Calculated properties

Formula & Space group & Theory & Conduction-band effective mass [m_e] \\
\hline
Ca$_3$PdP$_2$ & #62 & DFT-r2SCAN & 1.00 \\
RbRaVS$_4$ & #11 & r²SCAN+rVV10 & 2.60 \\
InCr$_5$S$_8$ & #1 & DFT-r2SCAN & 0.91 \\
CaBeSbH & #156 & DFT-r2SCAN & 0.51 \\
Rb$_3$La$_2$NdO$_6$ & #12 & DFT-r2SCAN & 0.67 \\
Tl3HgCd2F9 & P-3m1 & DFT-r2SCAN & 1.20 \\
Ba$_2$YInTe$_5$ & #36 & r²SCAN+rVV10 & 0.27 \\
C9H16ClNO5 & P-1 & r²SCAN+rVV10 & 2.90 \\
Cr(BF$_4$)$_2$ & #15 & r²SCAN+U & 7.40 \\
TlNbTeO$_6$ & #46 & DFT-r2SCAN & 1.30 \\
Li$_2$TlRhF$_6$ & #15 & DFT-r2SCAN & 2.70 \\
LaAsS$_3$ & #33 & DFT-r2SCAN & 1.90 \\
C$_3$HAg$_2$N$_3$O$_3$ & #15 & r²SCAN+rVV10 & 2.10 \\
Y2CS & P63/mmc & DFT-r2SCAN & 0.28 \\
AgPaSe$_3$ & #12 & r²SCAN+rVV10 & 9.20 \\
CuCr$_2$O$_7$·2H$_2$O & #14 & r²SCAN+rVV10 & 18.00 \\
Bi2MgPdO6 & P21/c & DFT-r2SCAN & 0.99 \\
C$_{10}$H$_{16}$ClN & #4 & r²SCAN+rVV10 & 3.00 \\
MnSnOCl$_2$ & #63 & r²SCAN+U+rVV10 & 0.74 \\
Li$_2$ScInO$_4$ & #10 & DFT-r2SCAN & 0.48 \\
C$_{11}$H$_{12}$Cl$_2$N$_6$O & #2 & r²SCAN+rVV10 & 4.00 \\
RbBaBiO$_4$ & #107 & DFT-r2SCAN & 0.75 \\
Na$_4$ScPu$_3$S$_8$ & #166 & DFT-r2SCAN & 7.40 \\
CaCuScTe$_3$ & #11 & r²SCAN+rVV10 & 0.48 \\
BiTa3O9 & P21/m & DFT-r2SCAN & 1.10 \\
YAgMgTe$_3$ & #11 & r²SCAN+rVV10 & 0.33 \\
KScBr$_4$ & #15 & r²SCAN+rVV10 & 9.30 \\
1T-PtS$_2$ & #164 & r²SCAN+rVV10 & 0.35 \\
FeAu$_2$ScO$_6$ & #15 & r²SCAN+U & 1.00 \\
K$_3$Li$_2$RhF$_9$ & #164 & DFT-r2SCAN & 22.00 \\
alpha-Cu(NO$_3$)$_2$ & - & DFT-r2SCAN & 14.00 \\
Ta$_2$FePtSn$_2$ & #122 & DFT-r2SCAN & 0.36 \\